Q: What does DFT-HSE06 give for a N_O-N_O pair in rhombohedral LaAlO₃ [R3̄c, rhombohedral] (lowest-energy structure taken separately for each charge) (remark: rough, as the host's stress is far from linear; depends on the cell's size; not checked against measurements)?
A: The lowest principal value of the elastic dipole tensor for q = +4, E_F = E_VBM (positive = expansive) is 17.7 eV, the intermediate principal value of the elastic dipole tensor (positive = expansive) for charge state +4, Fermi level at the VBM is 23.8 eV and the P_1 in the +4 charge state for E_F = E_v (elastic dipole principal values ordered P_1 ≥ P_2 ≥ P_3, positive for dilatation of the crystal) is 33.7 eV.

Task: estimate the r2SCAN molecular dynamics result for the recoil ejection of Mo from the surface of bare (100) face of Mo (outermost molybdenum atom, bonded to 9 Mo neighbors in the surface, launched outward along the normal with 6.766 eV, 0.79 nm² surface cell at 0 K, one trajectory).
Answer: spin moment inside the atomic spheres of the molybdenum at 15.36 fs 1.79 Bohr magnetons, spin moment inside the atomic spheres of the molybdenum at 32.39 fs 3.36 Bohr magnetons, spin moment inside the atomic spheres of the molybdenum at 48.56 fs 3.85 Bohr magnetons, spin moment inside the atomic spheres of the molybdenum at 71.17 fs 4.18 Bohr magnetons, spin moment inside the atomic spheres of the molybdenum at 98.31 fs 4.35 Bohr magnetons and spin moment inside the atomic spheres of the molybdenum at 125.39 fs 4.43 Bohr magnetons

Task: estimate the RPBE result for off-center Cl on Si's site in YSi [Cmcm] (remark: not checked against measurements).
Answer: formation energy relative to the most stable Cl site in the extreme Si-rich limit, where a native defect has zero formation energy 1.19 eV

Task: estimate the DD-r2SCAN result for Ga on Mg's site in MgO [Fm-3m] (net spin 1 μB at charge 0 and 0 μB at charge -1) (remark: one charge is never the lowest (negative U)).
Answer: ΔQ in the one-dimensional configuration coordinate diagram (0/-1) 1.51 amu^½ Å and maximum displacement of any atom between the q = 0 and q = -1 geometries 0.14 Å